RPBE//rev-vdW-DF2 predicts that Al(CH3CH(CH2)CH3)3 + ScI3 → Al(CH3CH(CH2)CH3)3I + ScI2 (all species adsorbed, Al3Sc(111), Al/Sc termination) (remark: no saddle, and the path may rise further) has an energy of the proposed path's top above the separately adsorbed reactants of 0.84 eV.
PBEsol on rescaled r²SCAN geometries gives a suspended (110)-oriented film, 1.81 nm in thickness, of tetragonal MoSi2 in I4/mmm (thickness: 8 atomic layers, adsorbate: H (ordered, top side only), coverage: 5.6 atoms/nm²) a density of states at the Fermi level (per atom of the conductor) of 0.217 states/(eV atom).
r²SCAN+rVV10 gives a free-standing (11-20) film of 4 cation layers cut from hexagonal (P-3m1) La2O3 (orientation given in the axes of a 3.9 × 3.9 × 6.1 Å cell, both faces clean) (remark: not checked against measurements; the k-mesh can miss a band edge) an electron affinity (from the bulk band edge, mean of both faces) of 0.09 eV.
ωB97X-D3(BJ) predicts that the protonolysis reaction Zn(CH3)2(g) + HCl(g) → Zn(CH3)Cl(g) + CH4(g) has a Zn-Cl distance (new bond in the first product) of 2.11 Å, a Zn-Cl Mayer bond order (new bond in the first product) of 1.02, a Hirshfeld charge on the Zn in the first product of 0.51 e, a H-C distance (new bond in the second product) of 1.10 Å and a H-C Mayer bond order (new bond in the second product) of 1.00.
transition-state theory on ωB97M-V//r²SCAN+rVV10 predicts that the etch step (*O)2SiF2 + H2O(g) → (*O)SiF2(OH) + *OH (H2O breaking the Si-O back bond; once the site has reacted with 1 HF) on α-cristobalite SiO2(101) with 4.9 single silanols per nm² (1.63 nm² cell) (remark: r2SCAN+rVV10 missed its lab check on barriers; a higher saddle may lie on the way) has a log10 of the rate of crossing the barrier in s⁻¹ (from the gas at 1 Torr, per free site, 25 °C) of -10.9, a log10 of the rate of crossing the barrier in s⁻¹ (from the gas at 1 Torr, per free site, 250 °C) of -5.6, a log10 of the rate of crossing the barrier in s⁻¹ (from the gas at 1 Torr, per free site, 600 °C) of -2.6, a log10 of the rate constant of crossing the barrier in s⁻¹ (from the adsorbed state, 25 °C) of -10.2, a log10 of the rate constant of crossing the barrier in s⁻¹ (from the adsorbed state, 250 °C) of -0.6 and a log10 of the rate constant of crossing the barrier in s⁻¹ (from the adsorbed state, 600 °C) of 4.5.
r²SCAN+rVV10 gives the Mo adatom on pseudomorphic 2 ML Ru/Ir(111) (remark: the program warned about an electronic state; the added element's arrangement is assumed) a distance to the nearest Ru atom (at the easiest hop's saddle) of 2.26 Å, a height above the clean surface's outermost atom (at the easiest hop's saddle) of 1.67 Å, a Bader charge (at the easiest hop's saddle) of 0.49 e and a magnitude of its Hirshfeld spin moment (at the easiest hop's saddle) of 0.00 μB.
ωB97M-V/SMD//B3LYP-D4 predicts that aqueous-phase Si–N bond breaking by HF in silicon nitride modeled by the Si(NH2)(OH)2-NHSiH3 cluster (with 3 extra explicit water molecules and 1 M etchant, via an associative route) (remark: this method missed its lab check; probably overstates the barrier, as another protonated group would leave first; ωB97M-V's Si-N barriers are far below those from measured etch rates) has a Gibbs energy barrier at 25 °C (largest rise from the reactants or any minimum reached first) of 61.5 kJ/mol and a log10 of the Eyring rate per bond in s⁻¹ (25 °C, 1 mol/L of etchant) of 2.0.
r²SCAN gives an In atom (bonded to 5 O and 1 H; to 5 O without the defect; 2.10 Å from the defect) at interstitial H (charge -1; as H on metal; nearest metals Zn at 1.6 Å, In at 2.1 Å, Zn at 2.6 Å, Zn at 2.7 Å and Zn at 3.1 Å) in In-Ga-Zn oxide (amorphous, 3:1:2 metal atomic ratio) (remark: such values missed their lab check, which had only other elements; a learned potential made the glass; usually not the lowest form at this charge) a quadrupole coupling C_Q of ¹¹⁵In of -114 MHz and a field-gradient asymmetry η of 0.60.
r²SCAN + Landauer transport predicts that the (11-26)[1-100] symmetric tilt grain boundary in hcp Os (remark: this method missed its lab check; may not be converged) has a specific resistance of 0.768 fΩ m², a mean electron reflection probability of 53.3 % and a Landauer conductance per area of 0.6946 ×10¹⁵ S/m².
r²SCAN-D4//PBE0-D3(BJ) predicts that the gas-phase reaction Cd(OMe)2 → Cd(OMe) + OMe (remark: not checked against measurements) has a bond dissociation enthalpy at 298 K of 246.7 kJ/mol.
r²SCAN+rVV10 predicts that the reaction Ge-O + H2 → Ge-H + H-O of one molecule with one Ge-O bond in vitreous GeO2 (one scissile bond of 1.77 Å selected for a low-lying transition state, with 4 O around the target Ge and 2 Ge around the leaving O, whose other bond is at 116° to it) (remark: this method missed its lab check on reaction energies; a learned potential made the glass; reducing the cations instead may be far more favourable) has a reaction energy (from the free gas and the empty glass, negative if favourable) of -0.15 eV.
GGA-PBEsol gives antipolar Pbca-Hf0.5Zr0.5O2 with 6.25% of the host cations replaced by scandium and 1.56% of the oxygen sites left vacant to compensate (εxx = εyy = -2% referred to the polar phase's (001) plane, this phase's own lowest-energy orientation, one SQS realization, Hf15Zr15Sc2O63) (remark: not checked against measurements) a shortest edge of the pseudocubic cell of 4.933 Å, a middle edge of the pseudocubic cell of 5.128 Å and a longest edge of the pseudocubic cell of 5.237 Å.
PBEsol on HSE06 geometries predicts that a titanium-for-zirconium substitution in m-ZrO2 (charge +2, spin 1, about C1 symmetry, nucleus: O with 3 Zr at 2.06 to 2.14 Å, 4.99 Å from the atom with the most spin) (remark: a lower, rearranged state exists) has an isotropic ¹⁷O hyperfine coupling a of -2.47 MHz, an axial ¹⁷O hyperfine coupling b (A∥ = a + 2b) of -5.62 MHz and a net spin on the atom (in its Voronoi cell) of 0.072 electrons.
HSE06 gives wurtzite GaN with Zn on 2.08% of the cation sites and O on 2.08% of the anion sites (stress-free, one quasi-random Ga47ZnN47O cell) (remark: not checked against measurements) a static permittivity perpendicular to c (at fixed strain) of 9.30 and a static permittivity along c (at fixed strain) of 10.32.
PBE0-D3(BJ)/SMD//B3LYP-D4 with no outer waters and a literature proton hydration energy gives the solution-phase ionization [SbCl3(OH)]⁻ + H2O ⇄ [SbCl3(OH)2]²⁻ + H⁺ (solvent: water) (remark: the same calculation in ωB97M-V/SMD missed its lab check; the method's mean absolute error on like measurements is 4.1 log units) a pKa at 25 °C of 11.0.
harmonic transition-state theory on rev-vdW-DF2 predicts that *SiHN(CH3)2 → *N(CH3)2 + *SiH on the Si-terminated (10-12) facet of TaSi2 (remark: this method missed its lab check on barriers) has a log10 of the forward rate constant in s⁻¹ (200 °C) of 10.0, a log10 of the forward rate constant in s⁻¹ (300 °C) of 10.6, a log10 of the forward rate constant in s⁻¹ (400 °C) of 11.0 and a log10 of the backward rate constant in s⁻¹ (300 °C, per site at unit coverages) of 7.9.